{"formula": "hydrogen impurity at the Σ5 (310)[001] symmetric tilt boundary in fcc iridium", "case": "1.07 solutes per nm² of boundary", "xc": "RPBE", "remark": "the same calculation in r2SCAN missed its lab check", "E_seg at the most stable site (reference: most stable site in bulk Ir, negative = bound) [eV]": -0.73}